HfMoS3Te (P3m1), -0.8% biaxial strain in the (0001) plane by LDA → mean atomic volume 20 Å^3/atom
InSbSeTe2 (C2/m), +2% uniaxial strain along [010] by BEEF-vdW → theoretical smallest valence-to-conduction band gap at the same k-point 0.239 eV
InAlO3 (R3m), -2.4% biaxial strain in the (11-20) plane by r²SCAN → mean atomic volume 11 Å^3/atom
NbIrCuAl (F-43m) by PET-OMAD-S (machine-learned potential) → min. optical phonon freq. at Γ (imag. as negative) 82.04 cm⁻¹
Mo2Ru (P4/mmm) by GGA-PBEsol → electronic density of states near the Fermi level (within about 0.2 eV) 1.280 states/eV per atom, unscreened plasma energy averaged over polarisation directions 5.576 eV, ab-plane unscreened plasma frequency 5.461 eV, bare c-axis plasma frequency ω_p,c 5.800 eV, (ρλ)_avg over directions 6.693 10⁻¹⁶ Ω m², ρλ figure of merit for basal-plane transport 6.803 10⁻¹⁶ Ω m²
HfZrB4 (P6/mmm) by PET-OMAD-S (machine-learned potential) → min. optical phonon freq. at Γ (imag. as negative) 175.8 cm⁻¹
Ti6N (P-31m) by r2SCAN+rVV10 → electronic density of states near the Fermi level (within about 0.2 eV) 0.728 states/eV per atom
SrV2PdO8 (P-3) by PET-MAD-S 1.6 (machine-learned potential) → mean atomic volume 13 Å^3/atom